Computed values

Task: estimate the r2SCAN result for NbVSi (No. 62).
Answer: Nb 4d orbital occupancy per atom 4.4, barycentre of the filled part of the Nb 4d band referenced to the Fermi energy -2.57 eV, V 3d orbital occupancy per atom 4.0, barycentre of the filled part of the V 3d band referenced to the Fermi energy -1.85 eV, Si 3p orbital occupancy per atom 2.9 and barycentre of the filled part of the Si 3p band referenced to the Fermi energy -3.63 eV

Task: estimate the r2SCAN result for SrRhPdSn2 (P4/nmm).
Answer: Sn 5p orbital occupancy per atom 2.9 and barycentre of the filled part of the Sn 5p band referenced to the Fermi energy -2.91 eV

Q: What does r2SCAN give for Ba2PtIn7 (P-4m2)?
A: The Ba 5p orbital occupancy per atom is 6.0, the barycentre of the filled part of the Ba 5p band referenced to the Fermi energy is -13.97 eV, the Pt 5d orbital occupancy per atom is 9.2, the barycentre of the filled part of the Pt 5d band referenced to the Fermi energy is -2.55 eV, the In 5s orbital occupancy per atom is 1.1 and the barycentre of the filled part of the In 5s band referenced to the Fermi energy is -5.76 eV.

Q: What does r2SCAN give for Rb2Rh(IO3)6 (R-3)?
A: The Rb 4p orbital occupancy per atom is 6.0, the occupied Rb 4p band center relative to the valence band maximum is -8.55 eV, the Rh 4d orbital occupancy per atom is 6.9, the occupied Rh 4d band center relative to the valence band maximum is -3.06 eV, the I 5p orbital occupancy per atom is 2.2 and the occupied I 5p band center relative to the valence band maximum is -5.41 eV.